compound; system; theory; remark; result
α-cristobalite SiO2(101) with 4.9 single silanols per nm²; "N atom (in C4H12N2P; bonded to 2 C and P; one of 2 alike) of the adsorbed product of the step O-H* + P(NMe2)3 → O-P(NMe2)2* + HNMe2, coverage 0.61 per nm²"; r²SCAN ΔSCF on r²SCAN+rVV10 geometries; "its lab check passed, but had no case like this; the product may have lower forms"; BE(N 1s) relative to E_vac of the surface prior to adsorption (single-line experimental calibration) 404.70 eV
hydroxylated monoclinic HfO2(-111), with 2.3 terminal OH and 2.3 bridging OH per nm²; reaction O-H* + SiH3Cl → O-SiH3* + HCl (first ligand exchange), cell area 1.31 nm²; transition-state theory on RPBE//r²SCAN+rVV10; "r2SCAN+rVV10 missed its lab check on barriers; a higher saddle may lie on the way; a lower path may exist; other bonds change too"; "log10 of the pseudo-first-order rate constant (s⁻¹) for reaction of a free site with the gas at 1 Torr and 200 °C -6.5; log10 of the pseudo-first-order rate constant (s⁻¹) for reaction of a free site with the gas at 1 Torr and 300 °C -4.9; log10 of the pseudo-first-order rate constant (s⁻¹) for reaction of a free site with the gas at 1 Torr and 400 °C -3.8"